Relaxed structures from a DFT study of these cases:
- an As vacancy with added H near the interface of Al2O3 on In-terminated InAs(001)
- an As vacancy near the interface of Al2O3 on In-terminated InAs(001)

They can include metastable forms and reference structures, such as a clean host or a free molecule. Learned potentials proposed many of the starting structures, and made any amorphous part.

A periodic cell (Al62As39H3In48O104), relaxed in r2SCAN:
256
Lattice="12.2171 0 0 0 12.2171 0 -0.1269 -0.2775 28.9809" pbc="T T T"
O 8.175 8.051 0.042
In 2.679 0.235 0.329
In 11.912 9.202 0.407
In 6.173 2.995 0.52
In 6.298 8.764 0.52
In 8.975 6.148 0.593
In 9.104 12.022 0.663
As 1.366 4.258 1.393
As 4.411 7.359 1.636
As 4.417 1.546 1.843
As 1.443 10.646 1.778
As 10.741 1.43 1.903
As 10.665 7.535 2.013
As 7.396 10.635 2.009
As 7.521 4.589 2.09
In 0.09 5.905 3.201
In 3 9.033 3.206
In 2.86 3.091 3.287
In 5.9 0 3.446
In 9.17 3.018 3.384
In 9.069 9.095 3.409
In 0.015 12.141 3.447
In 5.895 6.079 3.458
As 1.495 7.522 4.8
As 1.497 1.506 4.926
As 7.566 1.487 4.873
As 4.395 4.511 4.926
As 10.713 4.545 4.878
As 7.507 7.596 4.915
As 4.431 10.57 4.877
As 10.623 10.624 4.904
In 6.018 3.008 6.395
In 12.153 2.997 6.444
In 9.097 6.063 6.375
In 12.15 9.039 6.364
In 6.023 9.128 6.446
In 2.979 12.146 6.44
In 9.065 12.143 6.411
In 2.968 6.094 6.464
As 10.597 1.454 7.918
As 7.531 4.565 7.915
As 1.443 10.58 7.917
As 4.534 1.462 7.955
As 1.435 4.556 7.967
As 4.543 7.578 7.987
As 10.575 7.601 7.954
As 7.541 10.65 7.984
In 3.01 3.042 9.444
In 9.049 3.001 9.39
In 12.113 12.11 9.42
In 6.035 -0.047 9.544
In 12.108 6.077 9.477
In 3.037 9.14 9.478
In 9.038 9.112 9.542
In 6.052 6.06 9.559
As 1.468 1.447 10.877
As 10.561 4.49 10.934
As 1.484 7.593 10.923
As 7.591 1.524 11.023
As 10.601 10.665 11.038
As 4.514 4.489 11.071
As 7.518 7.612 11.14
As 4.484 10.687 11.076
In 12.01 2.812 12.348
In 2.873 6.012 12.514
In 9.135 6.023 12.537
In 0.08 9.199 12.464
In 2.893 0.008 12.561
In 9.176 0.087 12.59
In 6.009 2.902 12.614
In 5.986 9.201 12.709
H 10.675 1.563 12.925
As 10.94 7.423 13.793
As 1.406 4.261 13.967
As 7.483 4.535 14.101
As 4.191 7.702 14.064
As 1.113 11.025 14.065
As 4.487 1.406 14.219
As 7.57 10.835 14.163
H 7.764 7.662 14.854
In 9.13 8.848 15.013
In 0.037 5.858 15.48
In 5.824 6.166 15.494
In 2.731 9.627 15.46
In 3.302 3.33 15.561
In 11.021 11.867 15.772
In 5.793 11.994 15.906
In 8.44 3.104 16.073
O 10.841 9.664 16.085
O 4.614 10.044 16.301
O 4.075 5.133 16.407
O 7.109 1.532 16.477
O 10.756 5.149 16.593
O 1.473 6.618 16.93
O 6.269 7.64 16.91
O 9.249 7.569 17.307
O 1.57 9.454 17.337
O 8.09 4.744 17.434
O 8.517 9.814 17.428
O 2.379 -0.075 17.478
O 2.749 2.683 17.451
Al 9.5 5.845 17.507
Al 4.941 8.733 17.48
O 12.127 1.314 17.603
Al 3.065 5.99 17.595
Al 10.336 9.136 17.672
O 9.602 2.674 17.817
Al 7.631 8.312 17.83
Al 1.61 1.372 17.945
Al 1 7.947 18.013
O 5.601 0.101 18.134
Al 6.997 1.227 18.213
O 3.851 7.493 18.153
Al 2.12 10.752 18.414
O 6.161 9.516 18.554
Al 11.017 2.086 18.685
O 11.575 8.225 18.655
O 10.506 10.71 18.668
Al 8.729 10.975 18.73
O 8.283 0.353 18.882
Al 8.562 3.698 18.884
O 3.664 10.084 18.945
O 7.014 2.786 19.044
O 2.571 4.945 18.996
Al 3.028 3.231 19.13
Al 5.181 10.933 19.1
O 9.553 5.538 19.296
O 7.563 7.509 19.442
O 5.504 5.064 19.474
O 1.726 7.566 19.554
O 1.818 2.021 19.673
O 11.829 3.365 19.681
O 0.973 11.332 19.789
Al 6.201 6.48 20.049
Al 11.364 11.417 20.006
O 4.373 2.62 20.139
Al 3.441 7.987 20.064
O 8.166 10.03 20.063
O 10.854 0.916 20.151
Al 5.9 3.55 20.176
O 12.101 5.949 20.218
O 9.437 3.3 20.377
Al 10.795 4.686 20.386
Al 1.685 5.769 20.383
Al 11.579 7.651 20.419
O 5.231 7.895 20.411
Al 6.66 9.059 20.394
Al 8.903 6.578 20.718
O 5.661 10.62 20.831
O 9.869 8.053 20.886
Al 0.705 2.707 20.991
O 3.087 6.532 21.247
O 7.343 6.06 21.348
O 3.008 9.289 21.28
Al 1.721 12.004 21.328
O 3.486 -0.102 21.419
Al 10.055 2.021 21.39
O 10.696 10.519 21.414
O 1.536 4.243 21.521
Al 9.049 9.63 21.521
Al 4.309 1.525 21.605
O 6.038 0.988 21.69
O 6.736 3.536 21.722
O 10.02 5.535 21.774
O 0.192 8.121 21.888
O 1.12 1.246 22.046
Al 4.158 10.425 22.028
O 7.427 8.736 22.072
O 11.43 2.714 22.269
Al 1.591 9.139 22.308
Al 6.703 11.649 22.306
O 0.929 10.807 22.359
O 8.838 1.594 22.548
O 8.4 11.087 22.462
Al 7.099 2.097 22.696
Al 7.017 5.13 22.792
Al 3.956 6.445 22.761
O 3.892 2.558 22.915
O 5.185 5.154 22.916
Al 11.506 10.768 22.993
O 4.805 7.908 23.173
O 5.464 10.854 23.227
Al 1.339 4.621 23.274
O 10.946 0.198 23.456
Al 0.093 1.574 23.497
Al 10.24 5.273 23.548
O -0.049 5.642 23.465
Al 6.506 8.13 23.482
Al 9.042 0.094 23.644
O 8.473 4.426 23.552
O 3.11 10.441 23.611
Al -0.081 7.504 23.73
O 1.73 8.253 23.785
O 7.193 0.51 23.885
Al 4.762 3.703 23.852
O 2.74 5.606 23.898
O 7.129 6.572 24.08
O 11.482 9.402 24.085
O 6.356 2.854 24.221
O 1.01 3.132 24.182
O 10.307 6.932 24.244
Al 4.358 11.321 24.477
O 6.574 9.077 25.047
Al 2.688 9.213 24.958
O 4.554 0.713 25.068
O 0.776 0.872 25.148
Al 8.34 3.666 25.141
O 9.02 11.277 25.135
O 10.099 4.182 25.247
Al 6.493 1.283 25.388
O 4.471 4.564 25.468
Al 3.329 5.979 25.578
O 0.242 7.557 25.622
Al 7.5 10.49 25.612
O 3.56 7.771 25.7
Al 1.324 2.48 25.797
Al 11.983 9.345 25.815
O 4.232 10.178 25.818
O 8.187 2.037 25.899
Al 7.272 6.416 25.859
O 1.456 10.154 25.925
Al 10.438 7 25.989
O 7.239 4.634 26.195
Al 5.165 8.458 26.231
O 6.448 11.763 26.292
O 11.443 10.974 26.396
Al 0.747 11.792 26.365
O 8.737 7.088 26.549
Al 4.096 1.425 26.621
O 2.79 2.464 26.643
Al 5.609 4.087 26.732
O 5.83 6.908 26.68
O 5.644 2.281 26.76
Al 10.927 4.077 26.783
O 10.62 8.59 26.816
O 0.19 3.147 26.939
Al 9.776 10.97 26.858
O 2.249 5.709 26.971
O 11.37 5.774 27.02
Al 0.728 6.665 27.099
O 8.263 9.951 27.074
Al 5.096 11.003 27.162
Al 8.77 1.793 27.575
O 4.022 0.021 27.745
O 9.566 0.244 27.728
Al 9.023 8.542 27.749
O 5.424 9.419 27.799
O 0.995 0.41 27.942
O 10.074 2.949 27.863
H 9.139 5.052 28.117
O 4.983 4.298 28.37
O 0.89 7.739 28.411
In 11.929 2.065 28.74
O 10.039 9.985 28.762
O 7.612 1.56 28.858
In 3.142 5.224 28.927

A periodic cell (Al62As39H3In48O104, charge -2), relaxed in r2SCAN:
256
Lattice="12.2171 0 0 0 12.2171 0 -0.1269 -0.2775 28.9809" pbc="T T T"
In 3.291 5.462 0.02
In 2.694 0.178 0.323
In 6.304 8.758 0.51
In 11.938 9.029 0.477
In 6.161 3 0.615
In 8.937 6.14 0.559
In 9.23 11.838 0.636
As 1.37 4.219 1.433
As 4.424 7.347 1.639
As 1.433 10.595 1.774
As 10.717 1.36 1.897
As 4.388 1.512 1.859
As 7.385 10.624 1.986
As 7.53 4.598 2.129
As 10.618 7.432 2.069
In 2.976 8.993 3.219
In 2.834 3.038 3.33
In 0.052 5.823 3.256
In 9.147 2.96 3.389
In 9.035 9.063 3.41
In -0.007 12.084 3.45
In 5.872 12.173 3.447
In 5.88 6.071 3.492
As 1.461 7.483 4.8
As 7.535 1.439 4.866
As 1.437 1.469 4.932
As 4.369 4.488 4.932
As 10.677 4.471 4.907
As 7.48 7.586 4.938
As 4.402 10.533 4.879
As 10.586 10.588 4.908
In 5.99 2.965 6.397
In 9.069 6.035 6.388
In 12.11 8.998 6.38
In 2.923 12.111 6.43
In 9.032 12.114 6.438
In 12.111 2.944 6.496
In 2.916 6.052 6.484
In 5.989 9.107 6.476
As 4.461 1.435 7.916
As 7.525 4.504 7.892
As 1.37 10.582 7.913
As 10.546 1.426 7.962
As 1.38 4.526 7.994
As 4.492 7.55 7.981
As 10.535 7.576 7.964
As 7.5 10.631 8.002
In 2.963 9.128 9.449
In 5.948 -0.057 9.524
In 2.967 2.996 9.464
In 9.018 2.983 9.472
In 6.021 5.988 9.506
In 12.01 6.015 9.52
In 12.052 12.089 9.495
In 9.035 9.129 9.584
As 1.403 1.463 10.921
As 1.4 7.595 10.882
As 7.42 1.548 10.979
As 4.482 4.472 11.039
As 7.531 7.495 11.045
As 4.412 10.649 11.047
As 10.508 4.472 11.05
As 10.471 10.758 11.123
In 2.892 6.064 12.426
In 12.16 9.161 12.415
In 12.102 2.93 12.507
In 5.91 8.992 12.513
In 2.873 0.024 12.569
In 8.934 0.24 12.705
In 6.039 3.031 12.706
In 8.96 5.924 12.703
H 11.224 1.984 13.682
As 10.817 7.458 13.838
As 7.459 10.576 13.881
As 1.475 4.452 13.952
As 4.251 7.59 14.027
As 1.142 10.878 14.026
As 4.508 1.346 14.193
As 7.594 4.357 14.38
In 9.249 9.136 15.132
In 9.262 1.461 15.336
In 2.765 9.426 15.429
In 3.213 3.222 15.472
In 0.03 5.957 15.508
In 5.814 5.967 15.53
H 8.27 7.698 15.661
In 5.889 11.722 15.708
O 7.294 1.036 15.995
In 11.594 11.909 15.985
O 11.025 9.793 16.246
O 4.607 10.059 16.212
O 4.069 4.946 16.416
O 6.339 7.561 16.833
O 11.04 5.178 16.876
O 1.462 6.65 16.967
O 8.23 9.82 17.221
O 1.214 0.066 17.251
O 9.015 2.475 17.262
O 2.449 2.628 17.349
Al 5.062 8.687 17.257
Al 3.084 5.966 17.485
O 3.761 7.584 17.497
Al 7.91 8.07 17.511
O 1.776 9.601 17.453
O 9.701 7.727 17.629
Al 7.279 1.253 17.742
O 8.209 5.265 17.685
Al 9.813 5.959 17.734
Al 10.792 9.117 17.83
Al 1.018 1.67 17.95
O 11.548 1.809 17.878
O 5.971 0.052 17.968
Al 1.442 8.019 18.103
Al 8.303 3.678 18.335
Al 1.853 11.116 18.378
O 8.666 0.392 18.494
Al 8.68 10.884 18.514
O 6.789 2.747 18.632
O 5.678 9.582 18.617
Al 10.011 1.693 18.679
O 10.449 10.602 18.777
O 12.044 8.388 18.867
Al 3.004 3.157 18.966
O 2.661 4.898 18.957
Al 5.085 11.195 19.001
O 3.404 11.414 18.993
O 7.514 7.676 19.249
O 5.568 5.079 19.396
O 9.977 5.851 19.483
O 2.233 7.419 19.532
O 1.677 2.133 19.619
O 9.251 3.02 19.745
Al 6.368 6.479 19.888
O 8.054 10.16 19.947
O 0.782 11.493 19.885
Al 5.901 3.497 19.984
O 4.309 2.626 20.059
Al 11.194 11.468 20.135
Al 6.574 9.117 20.174
O 10.617 0.889 20.3
Al 1.939 5.739 20.417
O 0.192 6.107 20.361
O 5.275 7.792 20.407
O 11.562 3.343 20.517
Al 11.093 4.978 20.497
Al 11.683 7.778 20.527
Al 3.558 7.896 20.556
O 5.57 10.772 20.776
Al 9.084 6.578 20.854
Al 0.881 2.795 21.038
O 9.922 8.12 20.952
O 7.465 6.077 21.246
Al 10.111 2.366 21.318
O 3.019 9.409 21.277
Al 1.548 -0.07 21.4
Al 8.944 9.692 21.422
O 3.155 6.464 21.515
O 10.616 10.504 21.516
O 3.307 0.091 21.627
Al 4.256 1.647 21.614
O 6.74 3.558 21.551
O 1.743 4.234 21.572
O 5.947 1.071 21.658
O 10.107 5.455 21.872
O 7.375 8.778 21.935
Al 4.103 10.663 21.927
O 0.307 8.254 21.957
O 0.841 1.392 22.101
Al 6.614 11.712 22.216
O 8.786 1.651 22.302
O 8.291 11.139 22.339
Al 1.668 9.319 22.494
O 0.861 10.922 22.459
Al 7.099 2.161 22.599
Al 7.112 5.118 22.697
O 3.842 2.692 22.916
O 10.973 2.962 22.953
O 5.318 5.137 23.006
Al 4.08 6.383 22.968
Al 11.434 10.752 23.081
O 4.852 7.891 23.243
O 5.38 10.936 23.18
Al 1.536 4.583 23.346
Al 8.999 0.185 23.422
O 0.152 5.601 23.425
Al 6.571 8.133 23.386
O 10.868 0.203 23.489
O 8.46 4.291 23.518
Al 12.079 1.692 23.637
Al 10.475 4.918 23.576
O 3.023 10.409 23.617
O 7.19 0.573 23.784
Al 0.024 7.423 23.78
O 1.791 8.234 23.844
Al 4.801 3.708 23.914
O 2.874 5.575 24.05
O 7.276 6.599 23.962
O 6.344 2.824 24.18
O 11.493 9.37 24.172
O 1.105 3.137 24.263
O 10.479 6.715 24.278
Al 4.278 11.319 24.448
O 8.961 11.34 24.943
O 6.608 9.073 24.962
O 4.508 0.693 25.061
Al 8.357 3.618 25.13
Al 2.682 9.184 25.058
O 0.638 0.899 25.231
Al 6.506 1.277 25.324
O 10.084 4.142 25.339
O 4.508 4.488 25.549
Al 7.513 10.471 25.516
Al 3.451 5.959 25.728
Al 7.334 6.388 25.748
O 0.368 7.519 25.68
O 3.556 7.768 25.8
O 4.242 10.157 25.779
O 8.19 2.004 25.904
Al 1.331 2.459 25.867
Al 11.995 9.271 25.891
Al 10.466 6.897 26.009
O 1.448 10.151 26.007
Al 5.213 8.435 26.14
O 7.272 4.615 26.163
O 6.473 11.733 26.217
O 11.399 10.918 26.423
Al 0.693 11.78 26.409
O 5.819 6.836 26.477
O 8.756 7.1 26.484
Al 9.718 11.179 26.549
Al 4.123 1.382 26.642
O 5.665 2.236 26.723
O 2.773 2.357 26.751
Al 5.679 4.032 26.771
Al 10.922 4.035 26.864
O 10.738 8.437 26.933
O 8.442 9.967 26.919
O 0.2 3.13 27.011
O 2.314 5.649 27.053
O 11.417 5.716 27.062
Al 5.143 10.967 27.114
Al 0.777 6.6 27.154
Al 8.737 1.796 27.612
O 9.514 0.219 27.705
Al 9.102 8.568 27.75
O 5.539 9.377 27.705
O 4.074 -0.043 27.753
O 10.076 2.903 27.933
O 0.967 0.356 27.991
H 9.124 5.041 28.084
O 5.029 4.271 28.396
O 0.971 7.587 28.532
In 11.962 2.054 28.814
O 7.559 1.613 28.855
O 8.005 7.737 28.916
O 10.004 9.745 28.97

A periodic cell (Al62As39H3In48O104, charge -1, net moment 1 μB), relaxed in r2SCAN:
256
Lattice="12.2171 0 0 0 12.2171 0 -0.1269 -0.2775 28.9809" pbc="T T T"
O 8.17 8.049 0.038
In 2.679 0.237 0.329
In 11.912 9.204 0.416
In 6.173 3.001 0.528
In 6.296 8.767 0.527
In 8.973 6.148 0.599
In 9.107 12.023 0.666
As 1.367 4.26 1.387
As 4.409 7.359 1.631
As 4.416 1.546 1.842
As 1.444 10.649 1.777
As 10.746 1.431 1.895
As 10.663 7.536 2.015
As 7.395 10.638 2.007
As 7.52 4.591 2.095
In 0.086 5.902 3.209
In 2.999 9.03 3.208
In 2.855 3.088 3.291
In 9.17 3.01 3.385
In 9.064 9.095 3.416
In 0.011 12.14 3.448
In 5.9 0 3.452
In 5.89 6.082 3.46
As 1.494 7.52 4.796
As 1.491 1.504 4.924
As 7.569 1.482 4.872
As 4.393 4.509 4.92
As 10.713 4.534 4.873
As 7.505 7.591 4.915
As 4.43 10.567 4.873
As 10.62 10.624 4.902
In 6.015 3.003 6.398
In 9.098 6.052 6.378
In 12.145 9.035 6.367
In 6.023 9.126 6.449
In 2.976 12.144 6.441
In 9.066 12.14 6.422
In 12.145 2.986 6.454
In 2.964 6.087 6.465
As 10.594 1.448 7.931
As 4.534 1.453 7.947
As 7.537 4.549 7.913
As 10.575 7.591 7.943
As 1.434 10.585 7.91
As 1.435 4.546 7.962
As 4.542 7.571 7.981
As 7.541 10.641 7.982
In 3.005 3.023 9.444
In 9.033 2.98 9.424
In 12.109 12.102 9.45
In 6.043 -0.045 9.545
In 12.095 6.058 9.471
In 3.027 9.138 9.466
In 9.052 9.108 9.543
In 6.056 6.047 9.553
As 1.45 1.47 10.894
As 10.586 4.461 10.936
As 1.487 7.573 10.902
As 7.616 1.458 11.05
As 10.57 10.671 11.048
As 4.519 4.474 11.059
As 7.517 7.604 11.129
As 4.474 10.684 11.056
In 0.065 9.186 12.417
In 2.883 0.01 12.546
In 12.012 2.807 12.453
In 2.887 6.007 12.505
In 9.145 6 12.507
In 6.015 2.863 12.586
In 9.247 0.121 12.739
In 5.959 9.186 12.687
H 10.706 1.596 13.049
As 10.927 7.424 13.772
As 1.443 4.289 13.976
As 1.11 10.994 14.038
As 7.491 4.506 14.075
As 4.193 7.691 14.055
As 7.511 10.803 14.136
As 4.483 1.398 14.218
H 7.787 7.578 14.884
In 9.1 8.842 14.981
In 2.721 9.602 15.448
In 0.048 5.881 15.465
In 5.858 6.168 15.461
In 3.332 3.347 15.561
In 11.022 11.851 15.738
In 5.791 11.967 15.894
In 8.445 3.08 16.057
O 10.816 9.644 16.067
O 4.583 10.03 16.324
O 4.104 5.147 16.418
O 7.113 1.516 16.476
O 10.801 5.168 16.621
O 1.487 6.636 16.93
O 6.276 7.625 16.911
O 9.248 7.564 17.319
O 1.557 9.468 17.338
O 8.112 4.733 17.42
O 8.505 9.81 17.434
O 2.408 -0.062 17.508
O 2.783 2.696 17.458
Al 9.515 5.842 17.505
Al 4.95 8.709 17.463
O -0.054 1.347 17.61
Al 3.075 5.998 17.589
Al 10.324 9.133 17.659
O 9.611 2.662 17.812
Al 7.634 8.301 17.828
Al 1.639 1.39 17.95
Al 0.996 7.957 18.011
O 5.593 0.093 18.133
Al 6.989 1.216 18.209
O 3.854 7.498 18.167
Al 2.114 10.757 18.417
O 6.143 9.506 18.556
Al 11.036 2.094 18.676
O 11.569 8.23 18.652
O 10.498 10.706 18.665
Al 8.723 10.974 18.728
O 8.268 0.349 18.899
Al 8.567 3.685 18.869
O 7.014 2.783 19.035
O 2.574 4.961 18.997
O 3.638 10.078 18.988
Al 3.044 3.251 19.134
Al 5.163 10.924 19.092
O 9.555 5.547 19.297
O 7.558 7.511 19.447
O 5.509 5.064 19.478
O 1.718 7.587 19.56
O 1.834 2.043 19.682
O 11.828 3.373 19.689
O 0.964 11.336 19.793
Al 11.356 11.422 19.997
O 10.854 0.922 20.144
O 4.382 2.628 20.144
Al 6.196 6.484 20.055
Al 3.439 8.016 20.054
O 8.159 10.031 20.064
Al 5.911 3.55 20.173
O 12.101 5.957 20.22
O 9.432 3.307 20.373
Al 10.792 4.695 20.383
Al 1.686 5.784 20.38
Al 11.578 7.66 20.413
O 5.228 7.898 20.426
Al 6.654 9.062 20.392
Al 8.899 6.581 20.712
O 5.657 10.626 20.83
O 9.867 8.056 20.888
Al 0.71 2.719 20.991
O 3.084 6.545 21.245
O 3.009 9.29 21.301
Al 1.715 12.009 21.327
O 3.481 -0.093 21.424
Al 10.054 2.027 21.381
O 7.342 6.064 21.351
O 10.693 10.524 21.411
O 1.536 4.255 21.524
Al 9.046 9.632 21.517
Al 4.307 1.531 21.604
O 6.034 0.992 21.693
O 6.742 3.537 21.722
O 10.018 5.538 21.774
O 0.184 8.125 21.89
O 1.115 1.251 22.044
Al 4.153 10.438 22.029
O 7.423 8.741 22.074
O 11.425 2.719 22.27
Al 1.584 9.141 22.31
Al 6.7 11.647 22.293
O 0.927 10.811 22.363
O 8.839 1.594 22.541
O 8.398 11.09 22.459
Al 7.101 2.096 22.695
Al 7.018 5.129 22.79
Al 3.956 6.448 22.755
O 3.888 2.562 22.917
O 5.185 5.155 22.911
Al 11.502 10.773 22.989
O 4.804 7.904 23.191
O 5.465 10.858 23.225
Al 1.339 4.629 23.274
O 10.943 0.201 23.456
Al 0.087 1.58 23.493
Al 10.239 5.276 23.545
O -0.051 5.648 23.468
Al 6.505 8.129 23.482
Al 9.04 0.095 23.641
O 8.474 4.427 23.552
O 3.11 10.453 23.619
Al -0.087 7.51 23.727
Al 4.762 3.707 23.85
O 1.724 8.261 23.789
O 7.195 0.514 23.884
O 2.741 5.613 23.897
O 7.131 6.571 24.078
O 11.477 9.408 24.083
O 6.355 2.857 24.218
O 1.01 3.138 24.179
O 10.302 6.936 24.241
Al 4.365 11.324 24.48
O 6.574 9.078 25.046
Al 2.686 9.221 24.958
O 4.557 0.717 25.065
O 0.772 0.878 25.144
Al 8.342 3.668 25.142
O 9.021 11.273 25.132
O 10.1 4.185 25.246
Al 6.494 1.286 25.385
O 4.472 4.569 25.465
Al 3.331 5.987 25.577
O 0.234 7.561 25.619
Al 7.5 10.491 25.61
O 3.554 7.779 25.705
Al 1.323 2.485 25.792
Al 11.98 9.351 25.812
O 4.234 10.181 25.819
O 8.188 2.039 25.897
Al 7.271 6.416 25.856
O 1.454 10.159 25.923
Al 10.436 7.005 25.985
O 7.239 4.635 26.193
Al 5.163 8.461 26.229
O 6.448 11.764 26.288
O 11.442 10.98 26.395
Al 0.745 11.798 26.362
O 8.736 7.087 26.547
Al 4.097 1.427 26.619
O 2.792 2.467 26.633
Al 5.609 4.088 26.731
O 5.825 6.907 26.67
O 5.644 2.283 26.754
Al 10.927 4.081 26.783
O 10.609 8.599 26.802
O 0.193 3.155 26.935
Al 9.776 10.963 26.862
O 2.247 5.713 26.965
O 11.368 5.78 27.016
Al 0.727 6.669 27.094
O 8.257 9.949 27.073
Al 5.1 11.004 27.165
Al 8.771 1.794 27.575
O 4.025 0.023 27.742
O 9.554 0.239 27.724
Al 9.019 8.541 27.748
O 5.425 9.419 27.799
O 1.001 0.416 27.935
O 10.076 2.948 27.857
H 9.147 5.058 28.12
O 4.983 4.299 28.366
O 0.884 7.75 28.399
In 11.942 2.076 28.744
O 10.038 9.983 28.755
O 7.609 1.569 28.854
In 3.143 5.226 28.927
